Calculated properties

With DD-RSH-CAM with spin-orbit coupling, we obtain for ZnGaTiN3 (Cc) a calculated lowest direct band-to-band transition energy minus band gap in DD-RSH-CAM of 0.10 eV. Calculations on TaIrY2O7 (Imma) with DD-RSH-CAM with spin-orbit coupling yield a calculated lowest direct band-to-band transition energy minus band gap in DD-RSH-CAM of 0.53 eV.